Calculated properties

organosilicate glass (SiCOH) with CH2 as a quarter of its bridges (modelled as Si32C16O48H32), one He atom, at one cell's bottleneck, in a ring of 8 Si, 2 C and 6 O atoms, centred 1.22 Å from the nearest atom of the undisturbed glass, closest contact He to H 2.13 Å
functional: r²SCAN+rVV10
remark: not checked against measurements; the glass is a bond-switching model
barrier to permeation (highest point of the easiest path through the glass, relative to the free gas): 0.19 eV
barrier to diffusion (highest point of the easiest path through the glass, relative to the lowest site): 0.23 eV
zero-point correction to the barrier to permeation: 0.03 eV

amorphous SiBCN with 8 at.% H (Si28B24N54C8H10 model), one He atom, at one cell's bottleneck, in a ring of 3 Si, 4 B, 1 C and 6 N atoms, centred 1.46 Å from the nearest atom of the undisturbed glass, closest contact He to H 1.74 Å
functional: rev-vdW-DF2 on r²SCAN+rVV10 geometries
remark: not checked against measurements; the glass is a bond-switching model
barrier to permeation (highest point of the easiest path through the glass, relative to the free gas): 0.51 eV
barrier to diffusion (highest point of the easiest path through the glass, relative to the lowest site): 0.57 eV

TiO2 in the amorphous state, one H2 molecule, at one cell's bottleneck, in a ring of 4 Ti and 4 O atoms, centred 1.83 Å from the nearest atom of the undisturbed glass, closest contact H to O 1.91 Å
functional: r²SCAN+rVV10
remark: not checked against measurements; a learned potential made the glass; for the intact gas, which may also react with the glass
barrier to permeation (highest point of the easiest path through the glass, relative to the free gas): 1.42 eV
barrier to diffusion (highest point of the easiest path through the glass, relative to the lowest site): 1.30 eV
zero-point correction to the barrier to permeation: 0.21 eV

SiO2 in the amorphous state, one NH3 molecule, at one cell's bottleneck, in a ring of 10 Si and 10 O atoms, centred 2.48 Å from the nearest atom of the undisturbed glass, closest contact H to O 2.11 Å
functional: PBE0-D3(BJ) on r²SCAN+rVV10 geometries
remark: not checked against measurements; a learned potential made the glass; a lower path may be missing
barrier to permeation (highest point of the easiest path through the glass, relative to the free gas): 0.07 eV
barrier to diffusion (highest point of the easiest path through the glass, relative to the lowest site): 0.82 eV

hydrogenated amorphous SiC with 42 atomic percent hydrogen (simulated as Si40C44H60), one NO molecule, at one cell's bottleneck, centred 1.54 Å from the nearest atom of the undisturbed glass, closest contact O to H 1.98 Å
functional: PBE0-D3(BJ) on r²SCAN+rVV10 geometries
remark: not checked against measurements; the glass is a bond-switching model; the search can miss sites where the gas takes an electron or reacts; for the intact gas, which may also react with the glass
barrier to permeation (highest point of the easiest path through the glass, relative to the free gas): 1.63 eV
barrier to diffusion (highest point of the easiest path through the glass, relative to the lowest site): 1.51 eV

BPSG with an atomic ratio B:P:Si = 3:2:14 (modeled as Si28B6P4O75), one Xe atom
functional: PBE0-D3(BJ) on r²SCAN+rVV10 geometries
remark: not checked against measurements; the glass is a bond-switching model; in some cells a lower path may be missing, or counted from a lower form of the glass
barrier to permeation (highest point of the easiest path through the glass, relative to the free gas, median over 5 cells): 2.46 eV
barrier to diffusion (highest point of the easiest path through the glass, relative to the lowest site, median over 5 cells): 2.49 eV

porous organosilicate glass (SiCOH) with a CH3:Si ratio of 2:3 (Si27C18O45H54 model), one He atom, at one cell's bottleneck, centred 2.55 Å from the nearest atom of the undisturbed glass, closest contact He to H 2.63 Å
functional: PBE0-D3(BJ) on r²SCAN+rVV10 geometries
remark: not checked against measurements; the glass is a bond-switching model
barrier to permeation (highest point of the easiest path through the glass, relative to the free gas): -0.02 eV
barrier to diffusion (highest point of the easiest path through the glass, relative to the lowest site): 0.01 eV

hydrogenated amorphous silicon carbonitride (SiCN:H) with 39% H (modelled as Si36N22C28H54), one HCl molecule
functional: r²SCAN on r²SCAN+rVV10 geometries
remark: not checked against measurements; the glass is a bond-switching model; for the intact gas, which may also react with the glass; in some cells what the saddle joins is unconfirmed, or the top is approximate, as no saddle converged, or the gas reacts beyond the saddle, or one of the path's saddles is unconfirmed, so the barrier may be too low
barrier to permeation (highest point of the easiest path through the glass, relative to the free gas, median over 5 cells): 0.91 eV
barrier to diffusion (highest point of the easiest path through the glass, relative to the lowest site, median over 5 cells): 1.06 eV